crystal & case & theory & remark & result \\
\hline
hydroxylated monoclinic HfO2(-111), with 2.3 terminal OH and 2.3 bridging OH per nm² & surface O atom (bonded to 2 Hf, and to Sn of the adsorbate; accepting an H bond from O; 0.6 Å below the adsorbate-free surface's top heavy atom) beside intact adsorbed SnCl4, coverage 0.76 per nm² & HSE06 ΔSCF on r2SCAN+rVV10 geometries & its lab check passed, but had no case like this; a bond of the surface opens & core-level O 1s binding energy (from the vacuum level of the adsorbate-free surface, calibrated to one measured line) 535.90 eV; core-level O 1s binding-energy shift (relative to the substrate's own line) 0.70 eV \\
dried amorphous SiO$_2$ surface with strained, exposed Si and a free OH density of 1.4 nm⁻² & O atom (bonded to C and Si, and to Si of the surface) of intact adsorbed SiPh(OMe)3, coverage 0.69 per nm² & HSE06 ΔSCF on r2SCAN+rVV10 geometries & its lab check passed, but had no case like this; one small patch, and a learned potential made the glass; the surface is metastable, as it has a lower form; at best metastable, as a reacted form is lower & core-level O 1s binding energy (from the vacuum level of the adsorbate-free surface, calibrated to one measured line) 540.00 eV; core-level O 1s binding-energy shift (relative to the substrate's own line) 1.84 eV \\
hydroxylated α-Al$_2$O$_3$(0001) surface with 5.1 terminal and 5.1 bridging OH groups per nm² & surface O atom (bonded to H, and to Si of the adsorbate; accepting an H bond from O, donating an H bond to O; 0.3 Å above the adsorbate-free surface's top heavy atom) beside reacted SiH2Cl2 (split into ClH3OSi (with OH from the slab, with no bond to the surface) and Cl (on Al)), coverage 0.73 per nm² & r2SCAN ΔSCF on r2SCAN+rVV10 geometries & its lab check passed, but had no case like this; other products may be lower & core-level O 1s binding energy (from the vacuum level of the adsorbate-free surface, calibrated to one measured line) 537.62 eV; core-level O 1s binding-energy shift (relative to the substrate's own line) 1.09 eV; initial-state part of the O 1s shift (relative to the substrate's own line) 0.54 eV; final-state (screening) part of the O 1s shift (relative to the substrate's own line) 0.55 eV \\
fluorinated wurtzite ZnO(10$\bar{1}$0) with 11.9 F per nm² & surface O atom (bonded to 3 Zn; 2.7 Å below the adsorbate-free surface's top heavy atom) beside intact adsorbed iPrOH, coverage 0.75 per nm² & HSE06 ΔSCF on r2SCAN+rVV10 geometries & its lab check passed, but had no case like this; the surface is metastable, as it has a lower form; a bond of the surface opens & core-level O 1s binding energy (from the vacuum level of the adsorbate-free surface, calibrated to one measured line) 536.60 eV; core-level O 1s binding-energy shift (relative to the substrate's own line) -0.65 eV \\